* Y3Ge5 (Fdd2, #43): r²SCAN vibrational Helmholtz free energy at 50 K 26 meV atom⁻¹, vibrational Helmholtz free energy at 100 K 21 meV atom⁻¹, vibrational Helmholtz free energy at 200 K 0.0 meV atom⁻¹, vibrational Helmholtz free energy at 298 K -33 meV atom⁻¹, vibrational Helmholtz free energy at 600 K -178 meV atom⁻¹, vibrational Helmholtz free energy at 1000 K -430 meV atom⁻¹
* Rb3Ru2Cl9 (P6_3/mmc, #194): r²SCAN+rVV10 vibrational Helmholtz free energy at 50 K 30 meV atom⁻¹, vibrational Helmholtz free energy at 100 K 25 meV atom⁻¹, vibrational Helmholtz free energy at 200 K 2 meV atom⁻¹, vibrational Helmholtz free energy at 298 K -31 meV atom⁻¹, vibrational Helmholtz free energy at 600 K -174 meV atom⁻¹, vibrational Helmholtz free energy at 1000 K -424 meV atom⁻¹
* Sr3CaCu2O6 (Cm, #8): r²SCAN vibrational Helmholtz free energy at 50 K 50 meV atom⁻¹, vibrational Helmholtz free energy at 100 K 49 meV atom⁻¹, vibrational Helmholtz free energy at 200 K 38 meV atom⁻¹, vibrational Helmholtz free energy at 298 K 18 meV atom⁻¹, vibrational Helmholtz free energy at 600 K -83 meV atom⁻¹, vibrational Helmholtz free energy at 1000 K -274 meV atom⁻¹
* Y2Ti4O11 (C2/c, #15): r²SCAN vibrational Helmholtz free energy at 50 K 71 meV atom⁻¹, vibrational Helmholtz free energy at 100 K 69 meV atom⁻¹, vibrational Helmholtz free energy at 200 K 62 meV atom⁻¹, vibrational Helmholtz free energy at 298 K 47 meV atom⁻¹, vibrational Helmholtz free energy at 600 K -33 meV atom⁻¹, vibrational Helmholtz free energy at 1000 K -195 meV atom⁻¹
* Sr2SnO4 (P42/ncm): r²SCAN vibrational Helmholtz free energy at 50 K 53 meV atom⁻¹, vibrational Helmholtz free energy at 100 K 51 meV atom⁻¹, vibrational Helmholtz free energy at 200 K 38 meV atom⁻¹, vibrational Helmholtz free energy at 298 K 17 meV atom⁻¹, vibrational Helmholtz free energy at 600 K -87 meV atom⁻¹, vibrational Helmholtz free energy at 1000 K -282 meV atom⁻¹
* Cr5Ge3 (I4/mcm, #140): r²SCAN vibrational Helmholtz free energy at 50 K 30 meV atom⁻¹, vibrational Helmholtz free energy at 100 K 27 meV atom⁻¹, vibrational Helmholtz free energy at 200 K 9 meV atom⁻¹, vibrational Helmholtz free energy at 298 K -21 meV atom⁻¹, vibrational Helmholtz free energy at 600 K -154 meV atom⁻¹, vibrational Helmholtz free energy at 1000 K -390 meV atom⁻¹
* CuMoTeO6 (P2_12_12, #18): r²SCAN+rVV10 vibrational Helmholtz free energy at 50 K 67 meV atom⁻¹, vibrational Helmholtz free energy at 100 K 65 meV atom⁻¹, vibrational Helmholtz free energy at 200 K 54 meV atom⁻¹, vibrational Helmholtz free energy at 298 K 36 meV atom⁻¹, vibrational Helmholtz free energy at 600 K -56 meV atom⁻¹, vibrational Helmholtz free energy at 1000 K -233 meV atom⁻¹
* Ce2RhIn8 (P4/mmm): r²SCAN vibrational Helmholtz free energy at 50 K 19 meV atom⁻¹, vibrational Helmholtz free energy at 100 K 12 meV atom⁻¹, vibrational Helmholtz free energy at 200 K -16 meV atom⁻¹, vibrational Helmholtz free energy at 298 K -56 meV atom⁻¹, vibrational Helmholtz free energy at 600 K -223 meV atom⁻¹, vibrational Helmholtz free energy at 1000 K -504 meV atom⁻¹
* Ag2HgGeTeSe3 (Cm, #8): r²SCAN+rVV10 vibrational Helmholtz free energy at 50 K 19 meV atom⁻¹, vibrational Helmholtz free energy at 100 K 9 meV atom⁻¹, vibrational Helmholtz free energy at 200 K -23 meV atom⁻¹, vibrational Helmholtz free energy at 298 K -67 meV atom⁻¹, vibrational Helmholtz free energy at 600 K -245 meV atom⁻¹, vibrational Helmholtz free energy at 1000 K -541 meV atom⁻¹
* MgNiW2O8 (P1, #1): r²SCAN+U vibrational Helmholtz free energy at 50 K 75 meV atom⁻¹, vibrational Helmholtz free energy at 100 K 74 meV atom⁻¹, vibrational Helmholtz free energy at 200 K 66 meV atom⁻¹, vibrational Helmholtz free energy at 298 K 51 meV atom⁻¹, vibrational Helmholtz free energy at 600 K -29 meV atom⁻¹, vibrational Helmholtz free energy at 1000 K -189 meV atom⁻¹
* K4BeP2 (R-3m, #166): r²SCAN+rVV10 vibrational Helmholtz free energy at 50 K 33 meV atom⁻¹, vibrational Helmholtz free energy at 100 K 28 meV atom⁻¹, vibrational Helmholtz free energy at 200 K 5 meV atom⁻¹, vibrational Helmholtz free energy at 298 K -28 meV atom⁻¹, vibrational Helmholtz free energy at 600 K -172 meV atom⁻¹, vibrational Helmholtz free energy at 1000 K -421 meV atom⁻¹
* AgZn2GaO4 (I-42m, #121): r²SCAN vibrational Helmholtz free energy at 50 K 57 meV atom⁻¹, vibrational Helmholtz free energy at 100 K 54 meV atom⁻¹, vibrational Helmholtz free energy at 200 K 40 meV atom⁻¹, vibrational Helmholtz free energy at 298 K 18 meV atom⁻¹, vibrational Helmholtz free energy at 600 K -86 meV atom⁻¹, vibrational Helmholtz free energy at 1000 K -280 meV atom⁻¹
* Zn4MnO5 (P3m1): r²SCAN+U vibrational Helmholtz free energy at 50 K 58 meV atom⁻¹, vibrational Helmholtz free energy at 100 K 56 meV atom⁻¹, vibrational Helmholtz free energy at 200 K 45 meV atom⁻¹, vibrational Helmholtz free energy at 298 K 26 meV atom⁻¹, vibrational Helmholtz free energy at 600 K -71 meV atom⁻¹, vibrational Helmholtz free energy at 1000 K -255 meV atom⁻¹
* 4Hc-tantalum(IV) selenide: r²SCAN+rVV10 vibrational Helmholtz free energy at 50 K 30 meV atom⁻¹, vibrational Helmholtz free energy at 100 K 26 meV atom⁻¹, vibrational Helmholtz free energy at 200 K 7 meV atom⁻¹, vibrational Helmholtz free energy at 298 K -24 meV atom⁻¹, vibrational Helmholtz free energy at 600 K -160 meV atom⁻¹, vibrational Helmholtz free energy at 1000 K -399 meV atom⁻¹
* CuO (P42/mmc): r²SCAN vibrational Helmholtz free energy at 50 K 62 meV atom⁻¹, vibrational Helmholtz free energy at 100 K 60 meV atom⁻¹, vibrational Helmholtz free energy at 200 K 50 meV atom⁻¹, vibrational Helmholtz free energy at 298 K 33 meV atom⁻¹, vibrational Helmholtz free energy at 600 K -57 meV atom⁻¹, vibrational Helmholtz free energy at 1000 K -232 meV atom⁻¹
* Ba2RhTaO6 (P6_3/mmc, #194): r²SCAN vibrational Helmholtz free energy at 50 K 59 meV atom⁻¹, vibrational Helmholtz free energy at 100 K 57 meV atom⁻¹, vibrational Helmholtz free energy at 200 K 45 meV atom⁻¹, vibrational Helmholtz free energy at 298 K 25 meV atom⁻¹, vibrational Helmholtz free energy at 600 K -73 meV atom⁻¹, vibrational Helmholtz free energy at 1000 K -260 meV atom⁻¹
* c-trizirconium tetranitride (I-43d, #220): r²SCAN vibrational Helmholtz free energy at 50 K 69 meV atom⁻¹, vibrational Helmholtz free energy at 100 K 68 meV atom⁻¹, vibrational Helmholtz free energy at 200 K 60 meV atom⁻¹, vibrational Helmholtz free energy at 298 K 46 meV atom⁻¹, vibrational Helmholtz free energy at 600 K -34 meV atom⁻¹, vibrational Helmholtz free energy at 1000 K -195 meV atom⁻¹
* L12 NbRu3 (Pm-3m, #221): r²SCAN vibrational Helmholtz free energy at 50 K 28 meV atom⁻¹, vibrational Helmholtz free energy at 100 K 25 meV atom⁻¹, vibrational Helmholtz free energy at 200 K 6 meV atom⁻¹, vibrational Helmholtz free energy at 298 K -24 meV atom⁻¹, vibrational Helmholtz free energy at 600 K -159 meV atom⁻¹, vibrational Helmholtz free energy at 1000 K -398 meV atom⁻¹
* Co(IO3)2 (P21): r²SCAN vibrational Helmholtz free energy at 50 K 62 meV atom⁻¹, vibrational Helmholtz free energy at 100 K 59 meV atom⁻¹, vibrational Helmholtz free energy at 200 K 47 meV atom⁻¹, vibrational Helmholtz free energy at 298 K 27 meV atom⁻¹, vibrational Helmholtz free energy at 600 K -72 meV atom⁻¹, vibrational Helmholtz free energy at 1000 K -259 meV atom⁻¹
* BiGaTeO6 (P312, #149): r²SCAN vibrational Helmholtz free energy at 50 K 67 meV atom⁻¹, vibrational Helmholtz free energy at 100 K 65 meV atom⁻¹, vibrational Helmholtz free energy at 200 K 55 meV atom⁻¹, vibrational Helmholtz free energy at 298 K 38 meV atom⁻¹, vibrational Helmholtz free energy at 600 K -50 meV atom⁻¹, vibrational Helmholtz free energy at 1000 K -222 meV atom⁻¹
* AgCu2NbSe4 (P-42m, #111): r²SCAN+rVV10 vibrational Helmholtz free energy at 50 K 28 meV atom⁻¹, vibrational Helmholtz free energy at 100 K 23 meV atom⁻¹, vibrational Helmholtz free energy at 200 K 1 meV atom⁻¹, vibrational Helmholtz free energy at 298 K -33 meV atom⁻¹, vibrational Helmholtz free energy at 600 K -178 meV atom⁻¹, vibrational Helmholtz free energy at 1000 K -429 meV atom⁻¹
* LiAsF6·3H2O (P6_3mc, #186): r²SCAN+rVV10 vibrational Helmholtz free energy at 50 K 152 meV atom⁻¹, vibrational Helmholtz free energy at 100 K 150 meV atom⁻¹, vibrational Helmholtz free energy at 200 K 141 meV atom⁻¹, vibrational Helmholtz free energy at 298 K 125 meV atom⁻¹, vibrational Helmholtz free energy at 600 K 48 meV atom⁻¹, vibrational Helmholtz free energy at 1000 K -102 meV atom⁻¹
* Sr3Fe2O5 (Immm, #71): r²SCAN+U vibrational Helmholtz free energy at 50 K 48 meV atom⁻¹, vibrational Helmholtz free energy at 100 K 46 meV atom⁻¹, vibrational Helmholtz free energy at 200 K 34 meV atom⁻¹, vibrational Helmholtz free energy at 298 K 13 meV atom⁻¹, vibrational Helmholtz free energy at 600 K -92 meV atom⁻¹, vibrational Helmholtz free energy at 1000 K -289 meV atom⁻¹
* Ba7Zr(BO3)6 (R-3): r²SCAN vibrational Helmholtz free energy at 50 K 82 meV atom⁻¹, vibrational Helmholtz free energy at 100 K 79 meV atom⁻¹, vibrational Helmholtz free energy at 200 K 67 meV atom⁻¹, vibrational Helmholtz free energy at 298 K 47 meV atom⁻¹, vibrational Helmholtz free energy at 600 K -46 meV atom⁻¹, vibrational Helmholtz free energy at 1000 K -221 meV atom⁻¹
* Rb2In2As2O (C2/m, #12): r²SCAN+rVV10 vibrational Helmholtz free energy at 50 K 25 meV atom⁻¹, vibrational Helmholtz free energy at 100 K 19 meV atom⁻¹, vibrational Helmholtz free energy at 200 K -6 meV atom⁻¹, vibrational Helmholtz free energy at 298 K -43 meV atom⁻¹, vibrational Helmholtz free energy at 600 K -198 meV atom⁻¹, vibrational Helmholtz free energy at 1000 K -463 meV atom⁻¹
* strontium dicarbide-II: r²SCAN vibrational Helmholtz free energy at 50 K 71 meV atom⁻¹, vibrational Helmholtz free energy at 100 K 68 meV atom⁻¹, vibrational Helmholtz free energy at 200 K 53 meV atom⁻¹, vibrational Helmholtz free energy at 298 K 28 meV atom⁻¹, vibrational Helmholtz free energy at 600 K -84 meV atom⁻¹, vibrational Helmholtz free energy at 1000 K -287 meV atom⁻¹
* CsC3N3Se3 (C2/c, #15): r²SCAN+rVV10 vibrational Helmholtz free energy at 50 K 74 meV atom⁻¹, vibrational Helmholtz free energy at 100 K 68 meV atom⁻¹, vibrational Helmholtz free energy at 200 K 46 meV atom⁻¹, vibrational Helmholtz free energy at 298 K 15 meV atom⁻¹, vibrational Helmholtz free energy at 600 K -115 meV atom⁻¹, vibrational Helmholtz free energy at 1000 K -342 meV atom⁻¹
* SrMg2V2O8 (I41cd): r²SCAN vibrational Helmholtz free energy at 50 K 74 meV atom⁻¹, vibrational Helmholtz free energy at 100 K 72 meV atom⁻¹, vibrational Helmholtz free energy at 200 K 64 meV atom⁻¹, vibrational Helmholtz free energy at 298 K 48 meV atom⁻¹, vibrational Helmholtz free energy at 600 K -34 meV atom⁻¹, vibrational Helmholtz free energy at 1000 K -198 meV atom⁻¹
* hydrogen (Pa-3, #205): r²SCAN+rVV10 (remark: At 298 K the displacement of H is too large for harmonic theory to hold) vibrational Helmholtz free energy at 50 K 161 meV atom⁻¹, vibrational Helmholtz free energy at 100 K 158 meV atom⁻¹, vibrational Helmholtz free energy at 200 K 143 meV atom⁻¹, vibrational Helmholtz free energy at 298 K 118 meV atom⁻¹, vibrational Helmholtz free energy at 600 K 6 meV atom⁻¹, vibrational Helmholtz free energy at 1000 K -192 meV atom⁻¹
* Sr3CaSn4O12 (Pm, #6): r²SCAN vibrational Helmholtz free energy at 50 K 59 meV atom⁻¹, vibrational Helmholtz free energy at 100 K 57 meV atom⁻¹, vibrational Helmholtz free energy at 200 K 47 meV atom⁻¹, vibrational Helmholtz free energy at 298 K 28 meV atom⁻¹, vibrational Helmholtz free energy at 600 K -66 meV atom⁻¹, vibrational Helmholtz free energy at 1000 K -247 meV atom⁻¹
* CuCrGeS4 (Imma, #74): r²SCAN vibrational Helmholtz free energy at 50 K 44 meV atom⁻¹, vibrational Helmholtz free energy at 100 K 42 meV atom⁻¹, vibrational Helmholtz free energy at 200 K 29 meV atom⁻¹, vibrational Helmholtz free energy at 298 K 7 meV atom⁻¹, vibrational Helmholtz free energy at 600 K -101 meV atom⁻¹, vibrational Helmholtz free energy at 1000 K -304 meV atom⁻¹
* Ba2LaTaO6 (R-3): r²SCAN vibrational Helmholtz free energy at 50 K 48 meV atom⁻¹, vibrational Helmholtz free energy at 100 K 44 meV atom⁻¹, vibrational Helmholtz free energy at 200 K 28 meV atom⁻¹, vibrational Helmholtz free energy at 298 K 2 meV atom⁻¹, vibrational Helmholtz free energy at 600 K -115 meV atom⁻¹, vibrational Helmholtz free energy at 1000 K -328 meV atom⁻¹